With rev-vdW-DF2//r2SCAN+rVV10, we obtain for the removal of one surface atom as Mo(g) on bare Mo(211) (0.97 nm² cell) (remark: not checked against measurements; an upper bound; its electronic state is in doubt; r2SCAN+rVV10's magnetism here may be an artefact) an energy required for removal at the least strongly held site found, any ligands being taken from the surface of 7.65 eV.
Calculations on the removal of one surface atom as Nb(g) on Nb(110) surface carrying 9.8 adsorbed oxygen atoms per nm², with no termination before adsorption (0.92 nm² cell) with RPBE//r2SCAN+rVV10 (remark: not checked against measurements; an upper bound) yield an energy required for removal at the least strongly held site found, any ligands being taken from the surface of 5.93 eV.
Calculations on the removal of one surface atom as Ir(g) on initially bare Ir(100), after adsorbing 6.8 Br per nm² (1.18 nm² cell) with r2SCAN+rVV10 (remark: not checked against measurements; an upper bound) yield an energy required for removal at the least strongly held site found, any ligands being taken from the surface of 7.97 eV.
Calculations on the removal of one surface atom as SiCl4(g) on amorphous Si2N2O with 1.7 NH2, 3.4 OH and 3.4 NH per nm², after adsorbing 6.8 HCl per nm² (1.18 nm² cell) with r2SCAN+rVV10 (remark: not checked against measurements; a rebuilt layer, which a real surface needn't reach; an upper bound; one patch of a glass that a learned potential made; the starting surface has a lower form) yield an energy required for removal at the least strongly held site found, any ligands being taken from the surface of 5.14 eV.
With r2SCAN+rVV10, we obtain for the removal of one surface atom as CS2(g) on initially bare 4H-SiC(11-20) slab + 14.9 S nm⁻² (1.07 nm² cell) (remark: not checked against measurements; a rebuilt layer, which a real surface needn't reach; an upper bound) an energy required for removal at the least strongly held site found, any ligands being taken from the surface of 3.26 eV.
With rev-vdW-DF2//r2SCAN+rVV10, we obtain for the removal of one surface atom as WO2F2(g) on initially clean m-WO3(001) after O → 2 F exchange at 0.9 O sites per nm² (1.08 nm² cell) (remark: not checked against measurements; an upper bound) an energy required for removal at the least strongly held site found, any ligands being taken from the surface of 3.99 eV.
Calculations on the removal of one surface atom as Pd(g) on Pd(111) surface carrying 5.1 adsorbed chlorine atoms per nm², with no termination before adsorption (0.79 nm² cell) with rev-vdW-DF2//r2SCAN+rVV10 (remark: not checked against measurements; an upper bound; its electronic state is in doubt; r2SCAN+rVV10's magnetism here may be an artefact) yield an energy required for removal at the least strongly held site found, any ligands being taken from the surface of 4.58 eV.
With r2SCAN+rVV10, we obtain for the removal of one surface atom as CF(g) on diamond(100)-(2×1), with one H on each dimer atom, after replacing 11.9 H per nm² by F (1.01 nm² cell) (remark: not checked against measurements; an upper bound) an energy required for removal at the least strongly held site found, any ligands being taken from the surface of 8.79 eV.
With r2SCAN+rVV10, we obtain for the removal of one surface atom as SiCl4(g) on Cl-substituted OH/Si(111) (one OH atop each outermost Si, 7.8 OH per nm² replaced) (1.15 nm² cell) (remark: not checked against measurements; an upper bound) an energy required for removal at the least strongly held site found, any ligands being taken from the surface of 6.40 eV.
Calculations on the removal of one surface atom as ZrH(g) on ZrN (100) surface, bare before adsorption, with 1.2 × 10¹⁴ H atoms/cm² adsorbed (0.84 nm² cell) with rev-vdW-DF2//r2SCAN+rVV10 (remark: not checked against measurements; an upper bound) yield an energy required for removal at the least strongly held site found, any ligands being taken from the surface of 8.97 eV.
With rev-vdW-DF2//r2SCAN+rVV10, we obtain for the removal of one surface atom as H2S(g) on monolayer MoS2, after adsorbing 1.4 H per nm² (1.40 nm² cell) (remark: not checked against measurements; an upper bound) an energy required for removal at the least strongly held site found, any ligands being taken from the surface of 0.24 eV.
Calculations on the removal of one surface atom as SiCl4(g) on SiO2(0001) (α-quartz, initially bare, Si-O-Si terminated) after O → 2 Cl substitution at 7.0 sites/nm² (1.44 nm² cell) with HSE06//r2SCAN+rVV10 (remark: not checked against measurements; a rebuilt layer, which a real surface needn't reach; an upper bound) yield an energy required for removal at the least strongly held site found, any ligands being taken from the surface of -0.67 eV.